Computed values

At the r2SCAN level, an O atom (bonded to 1 In and 1 Ga; to 1 In and 2 Ga without the defect; 1.40 Å from the defect) at an O vacancy with two H 2.1 and 4.1 Å away (charge +2; as one H on metal and a hydroxyl; the missing O was bonded to 1 In and 2 Ga; the metals nearest to the vacant site are Ga at 2.4 Å, In at 2.5 Å, Ga at 2.6 Å, In at 3.2 Å and In at 3.3 Å) in amorphous In-Ga-Zn oxide (In:Ga:Zn = 3:2:1) (remark: not checked against measurements; a learned potential made the glass; without the cell's charged background, about 0.2 eV higher per unit of positive charge; with the core hole its sign may differ) shows an initial-state O 1s binding-energy shift (relative to its element's mean in the defect-free film) of 0.05 eV and an initial-state O 1s binding-energy shift (relative to the same atom without the defect) of -0.34 eV.
According to DD-r2SCAN, Si on Y's site in cubic Y2O3 (Ia-3) (on the Y site with 6 O neighbours at a mean 2.28 Å, net spin 0 μB at charge -1 and 1 μB at charge -2, in a metastable form at charge -1) (remark: it has rearranged away from the named sites; the host also self-traps holes; such values missed their lab check) has an emission width at 0 K (hole capture at charge -2) of 0.52 eV.
According to PBE0-D3(BJ) on r2SCAN+rVV10 geometries, one CO2 molecule in amorphous GeSe2 network (at one cell's bottleneck, centred 1.75 Å from the nearest atom of the undisturbed glass, closest contact C to Se 2.99 Å) (remark: not checked against measurements; a learned potential made the glass; counted from a lower form of the glass) has a barrier to permeation (highest point of the easiest path through the glass, relative to the free gas) of 0.86 eV and a barrier to diffusion (highest point of the easiest path through the glass, relative to the lowest site) of 1.28 eV.
According to rev-vdW-DF2, the band of the Si-O stretch of OH bonded to Si (mixed with the motion of the slab's own bonds; 2 modes per cell) at the reacting site before the step O-HfCl3* + NH3 → O-HfCl2(NH2)* + HCl (earlier: HfCl4 binds at O-H and loses Cl as HCl) on α-cristobalite SiO2(101) with 4.9 single silanols per nm² (1.6 nm² cell) (remark: such values missed their lab check in r2SCAN+rVV10) has a harmonic wavenumber (intensity-weighted mean) of 957 cm-1.